Computed values

LaAgZnGa2 (space group I-4m2, no. 119)
functional: r2SCAN
ρ(300 K): 15 μΩ-cm

Ba2SrGa2 (space group P-3m1, no. 164)
functional: r2SCAN
remark: doubtful
ρ(300 K): 117 μΩ-cm

Pt2IrZn (space group Cmmm, no. 65)
functional: PBEsol
ρ(300 K): 9 μΩ-cm

Hf4C2SbTe (space group P-6m2, no. 187)
functional: r2SCAN
ρ(300 K): 27 μΩ-cm

C54 TiGe2 (space group Fddd)
functional: PBEsol
ρ(300 K): 13 μΩ-cm
lab value: resistivity = 20 μΩ cm

Zn3AgCu2 (space group P4/mmm, no. 123)
functional: r2SCAN
ρ(300 K): 5 μΩ-cm

Nb4C3 (space group I4/mmm), on the lattice of W4C3
functional: r2SCAN
ρ(300 K): 32 μΩ-cm

MgPdZn2 (space group I4/mmm)
functional: PBEsol
ρ(300 K): 7 μΩ-cm

ZrNb2N3 (space group P-6m2, no. 187)
functional: r2SCAN
ρ(300 K): 43 μΩ-cm

ScNiSn (space group F-43m, no. 216)
functional: r2SCAN
ρ(300 K): 39 μΩ-cm

Mg3GaC (space group Pm-3m, no. 221)
functional: r2SCAN
ρ(300 K): 12 μΩ-cm

TiHfNi (space group Fmmm, no. 69)
functional: PBEsol
ρ(300 K): 103 μΩ-cm

SrAgZn2Sn (space group Imm2, no. 44)
functional: r2SCAN
ρ(300 K): 25 μΩ-cm

NbS (space group P-6m2, no. 187)
functional: PBEsol
remark: doubtful
ρ(300 K): 16 μΩ-cm

Ba2PdGe (space group R3m, no. 160)
functional: r2SCAN
ρ(300 K): 52 μΩ-cm

CuAg3In2 (space group P2/m)
functional: r2SCAN
ρ(300 K): 8 μΩ-cm

Ca2Al2In (space group Immm)
functional: PBEsol
ρ(300 K): 29 μΩ-cm

YZrAl (space group P4/nmm, no. 129)
functional: r2SCAN
ρ(300 K): 76 μΩ-cm

HfTiNS (space group P-3m1)
functional: r2SCAN
ρ(300 K): 30 μΩ-cm

TaNbMoAl (space group P4mm, no. 99)
functional: PBEsol
ρ(300 K): 29 μΩ-cm

IrRhAl2 (space group Fm-3m, no. 225)
functional: PBEsol
ρ(300 K): 5 μΩ-cm

Rh2CuAl3 (space group P3m1, no. 156)
functional: r2SCAN
ρ(300 K): 21 μΩ-cm

Ta2WMo3 (space group Amm2, no. 38)
functional: PBEsol
ρ(300 K): 5 μΩ-cm

Sr2PdGe (space group Amm2)
functional: r2SCAN
ρ(300 K): 73 μΩ-cm